First-principles data

r2SCAN predicts that stannite Cu₂BeSnS₄ has a magnetic moment of 0.00 μB per atom.